aqueous conversion of [Cu(CHO2)(H2O)5]⁺ (octahedral, doublet, ligand bound by 1 carboxyl O) to [Cu(CHO2)(H2O)4]⁺ (square pyramidal, doublet, ligand bound by 1 carboxyl O), balanced by liquid water; ligand, in any protonation state: formate by LC-ωPBE-D3(BJ)/SMD//B3LYP-D4 with no outer waters (remark: not checked against measurements) -> change in standard Gibbs free energy at 25 °C -6.0 kJ mol⁻¹
NH3 adsorbed on Ru(0001) precovered with 2.0 tmm per nm², 1.02 nm² cell, tmm: trimethylenemethane by r2SCAN+rVV10//rev-vdW-DF2 (remark: the same calculation in rev-vdW-DF2 missed its lab check on clean surfaces) -> adsorption energy E_ads (negative = bound) -0.92 eV, change in adsorbate binding energy from the clean surface (positive = weakened, negative = strengthened) 0.38 eV
hydroxylated monoclinic HfO2(001) with 7.6×10¹⁴ cm⁻² bridging OH groups, reaction O-H* + (O)2Hf(NMe2)2* → (O)3Hf(NMe2)* + HNMe2 (later ligand exchange; following O-H* + Hf(NMe2)4 → O-Hf(NMe2)3* + HNMe2 and then O-H* + O-Hf(NMe2)3* → (O)2Hf(NMe2)2* + HNMe2; the grafted Hf is bonded to three O of the surface), surface cell area 1.06 nm² by r2SCAN+rVV10 (remark: may be largely strain) -> ZPE correction to the reaction energy, with separated products as the final state -0.05 eV
monoclinic Hf0.5Zr0.5O2, space group P21/c, with Si substituted on 6.25% of the cation sublattice, polar-phase (001) in-plane lattice, ε∥ = +1%, this phase in its lowest-energy epitaxial orientation, single quasirandom Hf15Zr15Si2O64 supercell by r2SCAN+rVV10 -> cell volume normalized per cation site 34.37 Å³, mean biaxial stress (tension positive) -1.4 GPa
gas-phase ion-pair formation e⁻ + GeH2(NMe3) → GeH2⁻ + NMe3⁺ + e⁻ by PBE0-D3(BJ)//ωB97X-D3(BJ) (remark: not checked against measurements) -> thermodynamic threshold (T = 0 K) 7.62 eV
amorphous Al2O3 surface with an OH density of 7.2 nm⁻², Mo(CO)6 adsorbed on a full inhibitor layer of methanethiol (bound by MeSH + OH* → CH3S* + H2O; 4.5 per nm²), less one molecule per cell,, 1.11 nm² surface unit cell by r2SCAN+rVV10 (remark: not checked against measurements; includes a rearrangement of the surface; one patch of a glass that a learned potential made; the slab has a lower form) -> molecular adsorption energy, E(surface + molecule) − E(surface) − E(molecule) -0.71 eV
monoclinic Ga2O3, phosphorus substitutional on gallium, charge +2, at a 4-fold site of Ga, Cs symmetry, local vibrational mode: the 3rd highest of 4 by DFT (r2SCAN) (remark: its lab check passed, but had no case like this) -> ω_harm 960 cm⁻¹, ω_harm (¹⁶O→¹⁸O, one O at 1.55 Å from defect P) 947 cm⁻¹
the reaction CH3N(CH3)CH2C(CH3)(O)O* → CH3N(CH2)CH2C(CH3)(O)O* + H* on Cu(111) by harmonic transition-state theory on RPBE//rev-vdW-DF2 -> log10 kf(200 °C) in s⁻¹ 6.0, log10 kf(300 °C) in s⁻¹ 7.4, log10 kf(400 °C) in s⁻¹ 8.4, log10 of the backward rate constant in site⁻¹ s⁻¹ at 300 °C and unit coverages 11.5